First-principles data

With ωB97M-V/SMD//B3LYP-D4 with no outer waters, we obtain for the complexation equilibrium [Ba(H2O)9]²⁺ + H2PO4⁻ ⇌ [Ba(H2PO4)(H2O)8]⁺ + H2O in water (ligand, in any protonation state: phosphate) (remark: this method missed its lab check; the method's mean absolute error on like measurements is 9.3 log units) a log K for binding at 25 °C of -0.7 and a ΔG°_rxn(25 °C) of 3.9 kJ mol⁻¹.
With HSE06 on r²SCAN geometries, we obtain for a Ga atom (bonded to 5 O; to 4 O without the defect; 3.47 Å from the defect) at interstitial H (charge +1; as a hydroxyl; nearest metals Ga at 2.4 Å, Zn at 2.5 Å, Ga at 3.2 Å, Ga at 3.3 Å and In at 3.4 Å) in a-InGaZnO4 cooled at a rate of 270 × 10¹² K/s (remark: such values missed their lab check; a learned potential made the glass) a ⁷¹Ga quadrupolar coupling constant C_Q of -6.4 MHz.
With detailed balance with unit sticking on RPBE//rev-vdW-DF2, we obtain for RuF5 adsorbed on Al/Ru-terminated RuAl(110) (remark: the same calculation in rev-vdW-DF2 missed its lab check on binding energies) a log10 of the rate constant for desorption in s⁻¹ at 200 °C of -22.0, a log10 of the rate constant for desorption in s⁻¹ at 300 °C of -15.0 and a log10 of the rate constant for desorption in s⁻¹ at 400 °C of -10.2.
Calculations on a Ga adatom on Ir(100) with DFT (PBEsol) (remark: the same calculation in r2SCAN+rVV10 missed its lab check on metal adatoms) yield an adsorption energy referenced to the isolated gas-phase atom (negative if bound) of -5.069 eV.
With r²SCAN on r²SCAN+rVV10 geometries, we obtain for a surface Al atom (bonded to 3 N and F; 1.8 Å below the adsorbate-free surface's top heavy atom; one of 2 alike) beside intact adsorbed NH3 on AlN(0001), with three F for every four top Al atoms (coverage 1.00 per nm²) (remark: the slab has an unscreened polarization field; a bond of the surface opens) an atoms-in-molecules (AIM) charge on Al in the ground state of 2.42 e, a final-state partial charge on Al from Bader analysis, including the charge of the core hole of 2.68 e and a max–min spread in initial-state Al 2p3/2 chemical shifts among like atoms of 0.14 eV.
Calculations on an O atom (bonded to 1 In and 3 Zn at 1.94 to 2.24 Å) (the lower in coupling of 2 such) in amorphous InZnO_x (In/Zn = 1/5) (non-defective cell, melt-quench realization 5) with r²SCAN with semicore states (remark: such values missed their lab check; a learned potential made the glass) yield a ¹⁷O quadrupolar coupling constant C_Q of -1.92 MHz.
With r2SCAN meta-GGA, we obtain for Al on Ga's site next to interstitial O in β-Ga2O3 [C2/m] (charge 0, at a 6-fold site of Ga and a 3-fold site of O, C1 symmetry) a d(O–O) at the defect (80-site cell, 1 k-point) of 1.456 Å, an average distance between the defect Al and its 4 neighbouring O atoms in a supercell of 80 lattice sites sampled at a single k-point of 1.876 Å and a net integrated spin magnetization of 0 μ_B.
With RPBE//r²SCAN+rVV10, we obtain for the reaction H2S(g) → S(surface) + H2(g) on S/ZrN(100) with 1.2 S atoms nm⁻² adsorbed on the originally clean surface (0.84 nm² surface cell) (remark: not checked against measurements) a mean differential reaction energy over the range from zero to this coverage of -1.19 eV.
Calculations on a C_i-V_Al pair in scandium trialuminide [Pm-3m] with LAK + defect scattering theory (remark: not checked against measurements) yield a specific residual resistivity (dilute limit) of 18.2 μΩ cm per at.%.
With HSE06 hybrid DFT, we obtain for H interstitial near the amorphous Al2O3/amorphous Si3N4 interface (2.4 Å inside a-Si3N4 from interface 2, coordinated by 1 N (q = +1) or 1 Si (q = -1), EF = EV of a-Si3N4, H2 molecule reference) (remark: one site in one model; not converged with the cell's size; not checked against measurements) an E^f (q = 0) of 1.24 eV and an E^f (q = -1) of 1.80 eV.
With r2SCAN meta-GGA, we obtain for the Ca_Mo defect in molybdenum mononitride [Pnma] (remark: not checked against measurements; the perfect host can distort, which makes this less sure) a heat of solution of calcium (references: bulk Ca and bulk Mo) of -0.07 eV.
With transition-state theory on RPBE with r²SCAN+rVV10's prefactor, we obtain for a single adatom of Cr at a step of type A (square microfacet) on Ag(111) (remark: the same calculation in r2SCAN+rVV10 missed its lab check on barriers) a rate constant k(25 °C) per path for descent of the step by hopping of 480000 s⁻¹, a rate constant k(100 °C) per path for descent of the step by hopping of 1e+07 s⁻¹, a rate constant k(250 °C) per path for descent of the step by hopping of 3.3e+08 s⁻¹ and a rate constant k(400 °C) per path for descent of the step by hopping of 2.3e+09 s⁻¹.
With r²SCAN+rVV10, we obtain for a surface Zn atom (bonded to 4 O, and to O of the adsorbate; 1.1 Å below the adsorbate-free surface's top heavy atom) beside the adsorbed product of the step OH* + H2O2 → OOH* + H2O on ZnO(0001) (wurtzite, hydroxylated, 5.6 bridging OH/nm²) (at a coverage of 0.92/nm²) (remark: the slab has an unscreened polarization field; the product may have lower forms) a Zn-O bond length (min) of 1.99 Å, a longest Zn-O bond distance of 2.17 Å and a surface–adsorbate Zn–O bond length of 2.18 Å.
Calculations on SiHCl3 adsorbed on bare hexagonal La2O3(0001) (coverage 0.83 per nm², intact) with r²SCAN+rVV10 (remark: not checked against measurements; at best metastable, as a reacted form is lower in r2SCAN+rVV10) yield an E_ads (negative for stable adsorption) of -1.57 eV.
With DD-r²SCAN, we obtain for a Be_C-Be_C pair in cubic diamond (carbon) (minimum-energy configuration at every charge state) a V_rel (q = -2, EF = VBM) of 7.6 Å³, a relaxation volume in charge state -2 with the Fermi level at the conduction band minimum of 5.9 Å³, a slope of defect formation energy vs. (001) biaxial tensile strain, charge state -2, Fermi level at VBM of -399 meV/%, a lowest slope of formation energy vs. tensile strain among defect orientations, uniaxial stress along [110], charge -2, Fermi level at the valence band maximum of -283 meV/% and a formation energy change per unit tensile strain under [110] uniaxial stress, highest value over orientations, q = -2, EF at the valence band maximum of -112 meV/%.
With rev-vdW-DF2, we obtain for a parallel bilayer of CdI2-type ZnBr2 on GaSe in AbbA BcA stacking (sites lettered from the bottom, anions in capitals, strained to a common lattice) (remark: not checked against measurements) an electrostatic potential difference (vacuum above minus vacuum below) of 63.8 mV, an interlayer shear phonon frequency with the layers treated as rigid of 13.1 cm-1 and a wavenumber of the rigid-layer breathing mode of 26.8 cm-1.
Calculations on SiH3N(CH3)2* → SiH2N(CH3)2* + H* over Si-terminated CoSi2(111) in the presence of 1.3 iPr-amd per nm² (1.49 nm² cell, iPr-amd: N,N'-diisopropylacetamidinate) with harmonic transition-state theory on rev-vdW-DF2 (remark: this method missed its lab check on clean surfaces' barriers; it may split as it lands; may be too fast, as any rise to the separated fragments isn't counted) yield a 200 °C forward rate constant, log10(k/s⁻¹) of 7.5, a 300 °C forward rate constant, log10(k/s⁻¹) of 8.4 and a 400 °C forward rate constant, log10(k/s⁻¹) of 9.0.
With rev-vdW-DF2, we obtain for the reaction Al(CH3CH(CH2)CH3)2(CH3)* → Al(CH3CH(CH2)CH3)(CH3)* + CH3CH(CH2)CH3* on Al-terminated D023-ZrAl3(110) (remark: this method missed its lab check; no saddle, as the path falls straight to the products) an E_max(proposed path) − E(adsorbed reactant) of 0.12 eV and a peak energy of the proposed reaction pathway with respect to the gaseous reactant of -1.33 eV.
Calculations on the reaction Si2H6* → 2 SiH3* on Si-terminated tetragonal MoSi2(112) precovered with 19.4 Mo per nm² (1.24 nm² cell) with RPBE//rev-vdW-DF2 (remark: the surface itself rearranges; the layer rearranges into a lower form than its reference; an adsorbed state may be short-lived; it may split as it lands; the path may rise further; only an estimate, as no saddle converged; further bonds break past the saddle) yield a forward barrier Ea,fwd, referenced to the adsorbed reactant of 0.40 eV.
Calculations on polar orthorhombic (Pca21) ZrO2 with In on 6.25% of the cation sites and compensating vacancies on 1.56% of the O sites ((111) film at -2% biaxial strain, one quasi-random Zr30In2O63 cell, uniform polarization reversal through the tetragonal structure) with r²SCAN+rVV10 (remark: this method missed its lab check; real films switch at far lower fields) yield an intrinsic switching field from the maximum slope of the energy path, forward of 7.6 MV/cm and a backward-switching intrinsic Ec, from the steepest gradient of the energy–polarization path of 7.0 MV/cm.
Calculations on gaseous HfCl3(OPh) (name: trichloro(phenoxo)hafnium) with G0W0@ωB97X-D3(BJ)//ωB97X-D3(BJ) (remark: not checked against measurements) yield a binding energy of occupied level 19 counted down from the HOMO, degenerate levels counted once of 19.9 eV, a binding energy of occupied level 20 counted down from the HOMO, degenerate levels counted once of 20.3 eV, a binding energy of occupied level 21 counted down from the HOMO, degenerate levels counted once of 23.5 eV, a binding energy of occupied level 22 counted down from the HOMO, degenerate levels counted once of 24.0 eV, a binding energy of occupied level 23 counted down from the HOMO, degenerate levels counted once of 24.7 eV and a binding energy of occupied level 24 counted down from the HOMO, degenerate levels counted once of 26.6 eV.
Calculations on a Ga_In-V_In pair in bixbyite indium oxide (In sites: CN = 6 to O, d_avg = 2.19 Å, and CN = 6 to O, d_avg = 2.19 Å, M = 1 μB (q = -2), 0 μB (q = -3), metastable at q = -3) with HSE06 hybrid DFT (remark: one charge is never the lowest (negative U); the carrier changes its orbital on the way; the host also self-traps holes; such barriers missed their lab check, and real ones can be far lower) yield a hole capture barrier from Marcus theory (initial charge state -3) of 0.18 eV.
With rev-vdW-DF2 with HSE06 band edges, we obtain for the Ba_B defect in zincblende boron arsenide (chemical potentials referenced to the elemental phases) (remark: not converged with the cell's size; not checked against measurements) a midgap formation energy of 6.83 eV and a defect charge state q (EF at midgap) of 0.00 e.
With PBEsol with spin-orbit coupling, we obtain for an α-In2Se3-type monolayer of In2SeTe2 (Te-In-Se-In-Te from the bottom) (relaxed from a polar start, fourfold metal below and sixfold above) (remark: not checked against measurements) a VBM at Γ relative to the vacuum level above of -5.311 eV and an EC(Γ) − E_vac,top of -4.658 eV.
Calculations on a Zn atom (bonded to 4 O; 3.75 Å from the defect) at an O vacancy holding two H (charge +2; as one H on metal and a hydroxyl; the missing O was bonded to 2 In and 2 Zn; nearest metals In at 2.1 Å, In at 2.2 Å, Zn at 2.6 Å, Zn at 3.1 Å and Zn at 3.2 Å) in amorphous In-Ga-Zn oxide (In:Ga:Zn = 2:1:3) with r2SCAN meta-GGA (remark: such values missed their lab check; a learned potential made the glass) yield a ⁶⁷Zn NMR quadrupolar coupling parameter C_Q of -27.1 MHz and an electric-field-gradient (EFG) asymmetry η of 0.12.
Calculations on the Ni_Al defect in gallium aluminum phosphide GaAl3P4 [P-43m] (ordered phase of the alloy) with DD-RSH-CAM (remark: this method missed its lab check on levels) yield a ZPL energy for electron capture by the 0 charge state of 2.18 eV, a relaxation energy E_rel (electron capture, initial charge 0) of 0.17 eV, an avg. phonon energy (e⁻ capture at q = 0) of 40 meV, a Huang–Rhys factor S (lower bound, electron capture, q = 0) of 4.2, a classical CC-diagram barrier to nonradiative electron trapping by a defect of charge 0 of 5.90 eV and an emission maximum assuming radiative electron capture by a center of charge 0 of 2.01 eV.
Calculations on gaseous Gd(hmds)(C10H9)2 (C10H9 has SMILES Cc1cc2cccc[c-]2c1) (from the crystalline phase in P21/c with Z_prim = 4) with rev-vdW-DF2 yield an electric dipole moment of 1.22 D, a mean Gd–N bond distance of 2.248 Å and a mean Gd–C bond distance of 2.701 Å.
With RPBE on r²SCAN+rVV10 geometries, we obtain for a shorted capacitor of polar (Pca21) Hf0.5Zr0.5O2 (001) on Ti-ended TiN(111) and under Ta-ended TaN(111) (8 cation planes thick, ordered alloy, rock-salt TiN and rock-salt TaN strained to fit the film, abrupt single-domain model, polarization counted from cubic fluorite, polarized away from the top interface) (remark: not checked against measurements; an electrode reconstructed; the film became distorted at an interface) an Ez in the film (+z along the out-of-plane polarization) of -3.4 MV/cm.
With DLPNO-CCSD(T)/CBS//B3LYP-D4 plus ωB97M-V/SMD solvation, we obtain for the reaction of Si(OH)3(Si(GeH3)(SiH3)2) with HF in water to yield SiF(OH)3 and SiH(GeH3)(SiH3)2 (1 M in pure H2O, no dissociation, no explicit solvent waters) (remark: checked against only a few measurements; the continuum hydrates HF too weakly) a ΔG_rxn at 25 °C of -148.2 kJ mol⁻¹.
With r²SCAN+rVV10, we obtain for a short-circuited Al(111)/wurtzite Al0.67Sc0.33N(0001)/Al(111) capacitor (8 cation planes thick, ordered alloy with zigzag chains of the rarer cation, fcc Al strained to fit the film, abrupt single-domain model, polarized from bottom to top, with one N moved from the film's outermost layer into the electrode at the top interface, one per 55 Å², neutral cell, planes counted from the interface that the polarization points away from) (remark: not checked against measurements; an electrode reconstructed) a mean QTAIM charge of the cations in cation plane 1 of 2.22 e, a mean QTAIM charge of the cations in cation plane 2 of 2.23 e, a mean QTAIM charge of the cations in cation plane 3 of 2.22 e, a mean QTAIM charge of the cations in cation plane 4 of 2.23 e, a mean QTAIM charge of the cations in cation plane 5 of 2.23 e and a mean QTAIM charge of the cations in cation plane 6 of 2.22 e.
Calculations on (110) cleavage of intermetallic CuAu [P4/mmm] (L10 structure, with a stepped cut in a cell of 2.84 × 7.18 Å) with r²SCAN+rVV10 on r²SCAN geometries (remark: not checked against measurements) yield a Griffith work of fracture after relaxation (both fracture surfaces together, lowest-energy structure identified by r2SCAN) of 3.20 J/m2.
With r²SCAN-D4//ωB97X-D3(BJ), we obtain for the gas-phase ion-pair formation e⁻ + V(NtBu)Br3 → V(NtBu)Br2⁺ + Br⁻ + e⁻ (remark: not checked against measurements) a thermodynamic threshold energy at 0 K of 7.97 eV.